Computed values

B2GP-PLYP-D3(BJ)//ωB97X-D3(BJ) gives gaseous La(SH) (name: (sulfanyl)lanthanum) an electronic energy of the triplet relative to the singlet of 0.13 eV.
r²SCAN-D4//ωB97X-D3(BJ) predicts that gaseous Cu(NMe2)2⁺ (singlet, cation of: bis(dimethylamido)copper) (remark: a ground state's spin is unsure) has an electronic energy of the triplet relative to the singlet of 0.08 eV.
B2GP-PLYP-D3(BJ)//ωB97X-D3(BJ) gives gaseous Nb(OEt)4⁻ (singlet, anion of: tetraethoxoniobium) an electronic energy of the triplet relative to the singlet of 0.58 eV.
PBE0-D3(BJ)//ωB97X-D3(BJ) predicts that gaseous Ru(allyl)2 (name: bis(allyl)ruthenium) (remark: a ground state's spin is unsure) has an electronic energy of the triplet relative to the singlet of 0.04 eV.
ωB97M-V//ωB97X-D3(BJ) gives gaseous ReMe4⁻ (singlet, anion of: tetramethylrhenium) an electronic energy of the triplet relative to the singlet of 0.28 eV.
B2GP-PLYP-D3(BJ)//ωB97X-D3(BJ) gives gaseous IrCl4⁺ (singlet, cation of: iridium tetrachloride) an electronic energy of the triplet relative to the singlet of 0.46 eV.
PBE0-D3(BJ)//ωB97X-D3(BJ) gives gaseous IrFCl3⁺ (singlet, cation of: trichlorofluoroiridium) an electronic energy of the triplet relative to the singlet of 0.23 eV.
PBE0-D3(BJ)//ωB97X-D3(BJ) gives gaseous W(CO)(NO)⁻ (singlet, anion of: carbonyl(nitrosyl)tungsten) an electronic energy of the triplet relative to the singlet of 0.33 eV.
r²SCAN-D4//ωB97X-D3(BJ) predicts that gaseous Ta(NtBu)(NMe2) (name: (tert-butylimido)(dimethylamido)tantalum) has an electronic energy of the triplet relative to the singlet of 0.31 eV.
r²SCAN-D4//ωB97X-D3(BJ) predicts that gaseous Cu(O2CH)2⁺ (singlet, cation of: bis(formato)copper) has an electronic energy of the triplet relative to the singlet of 1.14 eV.
B2GP-PLYP-D3(BJ)//ωB97X-D3(BJ) gives gaseous NbO(OMe)2⁻ (singlet, anion of: dimethoxooxoniobium) an electronic energy of the triplet relative to the singlet of 0.55 eV.
ωB97M-V//ωB97X-D3(BJ) gives gaseous WF2(OH)⁺ (singlet, cation of: difluoro(hydroxo)tungsten) (remark: a ground state's spin is unsure; spin-contaminated) an electronic energy of the triplet relative to the singlet of 0.11 eV.
r²SCAN-D4//ωB97X-D3(BJ) predicts that gaseous Ta(NtBu)Br (name: bromo(tert-butylimido)tantalum) (remark: a ground state's spin is unsure) has an electronic energy of the triplet relative to the singlet of 0.01 eV.
PBE0-D3(BJ)//ωB97X-D3(BJ) predicts that gaseous HfCpF2⁻ (singlet, anion of: (cyclopentadienyl)difluorohafnium) has an electronic energy of the triplet relative to the singlet of 0.43 eV.
r²SCAN-D4//ωB97X-D3(BJ) predicts that gaseous HfI(NMe2)2⁻ (singlet, anion of: bis(dimethylamido)iodohafnium) has an electronic energy of the triplet relative to the singlet of 0.27 eV.
ωB97M-V//ωB97X-D3(BJ) predicts that gaseous Ta(NMe2)3 (name: tris(dimethylamido)tantalum) has an electronic energy of the triplet relative to the singlet of 0.34 eV.
ωB97M-V//ωB97X-D3(BJ) predicts that gaseous HfCl(NH2) (name: amidochlorohafnium) (remark: the spin-orbit correction may lower a closed shell slightly too much) has an electronic energy of the triplet relative to the singlet of 0.68 eV.
r²SCAN-D4//ωB97X-D3(BJ) predicts that gaseous TaCl3(NH2)⁻ (singlet, anion of: amidotrichlorotantalum) has an electronic energy of the triplet relative to the singlet of 0.15 eV.
PBE0-D3(BJ)//ωB97X-D3(BJ) predicts that gaseous Zn(MeCp)⁺ (singlet, cation of: (methylcyclopentadienyl)zinc) has an electronic energy of the triplet relative to the singlet of 0.20 eV.
B2GP-PLYP-D3(BJ)//ωB97X-D3(BJ) predicts that gaseous Ta(NtBu)(NEtMe) (name: (tert-butylimido)(ethylmethylamido)tantalum) has an electronic energy of the triplet relative to the singlet of 0.57 eV.
PBE0-D3(BJ)//ωB97X-D3(BJ) gives gaseous HfCpMe2⁻ (singlet, anion of: (cyclopentadienyl)dimethylhafnium) an electronic energy of the triplet relative to the singlet of 0.16 eV.
B2GP-PLYP-D3(BJ)//ωB97X-D3(BJ) predicts that gaseous Rh(O)H2⁻ (singlet, anion of: dihydridooxorhodium) has an electronic energy of the triplet relative to the singlet of 0.31 eV.
ωB97M-V//ωB97X-D3(BJ) predicts that gaseous Zr(NH2)(NMe2)2⁻ (singlet, anion of: amidobis(dimethylamido)zirconium) has an electronic energy of the triplet relative to the singlet of 0.52 eV.
PBE0-D3(BJ)//ωB97X-D3(BJ) predicts that gaseous TaCl3(NEtMe)⁻ (singlet, anion of: trichloro(ethylmethylamido)tantalum) (remark: a ground state's spin is unsure) has an electronic energy of the triplet relative to the singlet of -0.01 eV.